HISS run on SrMn2Bi2 (P-3m1) (remark: not the ground state) finished: elastic stiffness constant C44 = 23.89 GPa, maximum site-projected spin moment = 4.790 μ_B, Poisson's ratio (Voigt–Reuss–Hill average) = 0.247, speed of sound (longitudinal, polycrystalline) = 3.327 km/s, polycrystalline transverse sound velocity = 1.929 km/s, Θ_D (elastic) = 201.8 K
PET-OMAD-S (machine-learned potential) run on ZrTi2Al4 (I4/mmm) finished: elastic stiffness constant C44 = 64.49 GPa, Poisson's ratio (Voigt–Reuss–Hill average) = 0.239, speed of sound (longitudinal, polycrystalline) = 6.689 km/s, polycrystalline transverse sound velocity = 3.915 km/s, Θ_D (elastic) = 503.9 K
PET-OMat-S (machine-learned potential) run on In2GaAl3N6 (P3m1) finished: elastic stiffness constant C44 = 74.16 GPa, Poisson's ratio (Voigt–Reuss–Hill average) = 0.269, Vickers hardness (empirical model) = 12.88 GPa, speed of sound (longitudinal, polycrystalline) = 7.262 km/s, polycrystalline transverse sound velocity = 4.081 km/s, Θ_D (elastic) = 581.8 K
PET-OMat-S (machine-learned potential) run on CaPdIn5 (P4/mmm) finished: elastic stiffness constant C44 = 22.24 GPa, Poisson's ratio (Voigt–Reuss–Hill average) = 0.291, speed of sound (longitudinal, polycrystalline) = 3.334 km/s, polycrystalline transverse sound velocity = 1.809 km/s, Θ_D (elastic) = 206.4 K